Simulation summary

Task: estimate the r2SCAN with HSE06's shift result for melt-quenched amorphous ZrO2-HfO2-Nb2O5 (32.6 mol% HfO2 and 5.3 mol% Nb2O5, balance ZrO2) (remark: a learned potential made the glass).
Answer: theoretical Tauc gap energy ET 4.487 eV and refractive index at 633 nm 2.190

Q: What does r2SCAN with HSE06's shift give for melt-quenched amorphous Al2O3-doped SiO2 (7 mol% Al2O3) (remark: a learned potential made the glass)?
A: The theoretical Tauc gap energy ET is 7.238 eV and the refractive index at 633 nm is 1.476.

Q: What does r2SCAN with HSE06's shift give for melt-quenched amorphous GeO2-TiO2-Ta2O5 (40.5 mol% TiO2 and 19 mol% Ta2O5, balance GeO2) (remark: a learned potential made the glass)?
A: The theoretical Tauc gap energy ET is 4.465 eV and the refractive index at 633 nm is 2.000.

Task: estimate the r2SCAN with HSE06's shift result for amorphous Si67Zn27Sr6 oxide (remark: a learned potential made the glass).
Answer: theoretical Tauc gap energy ET 4.957 eV and refractive index at 633 nm 1.584

Q: What does r2SCAN with HSE06's shift give for melt-quenched amorphous ZrO2-Nb2O5-Al2O3 (16.5 mol% Nb2O5 and 10.1 mol% Al2O3, balance ZrO2) (remark: a learned potential made the glass)?
A: The theoretical Tauc gap energy ET is 4.386 eV and the refractive index at 633 nm is 2.150.

Task: estimate the r2SCAN with HSE06's shift result for melt-quenched amorphous ZrO2-doped Ta2O5 (24.6 mol% ZrO2) (remark: a learned potential made the glass).
Answer: theoretical Tauc gap energy ET 4.705 eV and refractive index at 633 nm 2.117

Q: What does r2SCAN with HSE06's shift give for melt-quenched amorphous Si0.95Ca0.05O0.28N1.11 (remark: a learned potential made the glass)?
A: The theoretical Tauc gap energy ET is 4.462 eV and the refractive index at 633 nm is 1.957.

Task: estimate the r2SCAN with HSE06's shift result for melt-quenched amorphous Hf0.49La0.21Zr0.17Al0.13O1.67N0.11 (remark: a learned potential made the glass).
Answer: theoretical Tauc gap energy ET 4.444 eV and refractive index at 633 nm 2.089

Task: estimate the r2SCAN with HSE06's shift result for melt-quenched amorphous Si0.51Al0.49O0.69N0.71 (remark: a learned potential made the glass).
Answer: theoretical Tauc gap energy ET 4.939 eV and refractive index at 633 nm 1.843

Task: estimate the r2SCAN with HSE06's shift result for melt-quenched amorphous Se65As19Ge16 (remark: a learned potential made the glass; this method failed a lab check: Tauc gap, between like materials).
Answer: theoretical Tauc gap energy ET 1.787 eV

Task: estimate the r2SCAN with HSE06's shift result for melt-quenched amorphous Ta2O5-Al2O3-SiO2 (27.6 mol% SiO2 and 16.4 mol% Al2O3, balance Ta2O5) (remark: a learned potential made the glass).
Answer: theoretical Tauc gap energy ET 4.854 eV and refractive index at 633 nm 1.923

Task: estimate the r2SCAN with HSE06's shift result for melt-quenched amorphous Nb2O5-TiO2 (47.1 mol% Nb2O5, balance TiO2) (remark: a learned potential made the glass).
Answer: theoretical Tauc gap energy ET 4.041 eV and refractive index at 633 nm 2.265